Task: estimate the ωB97M-V/SMD//B3LYP-D4 with no outer waters result for [MoO(C2H6O7P2)(OH)(H2O)2] dissolved in water (distorted octahedral, doublet, ligand bound by 2 phosphoryl O, protonated at alcohol O and phosphoryl O ×2; ligand, in any protonation state: 1-hydroxyethane-1,1-diphosphonate).
Answer: spin population at the Mo center 1.00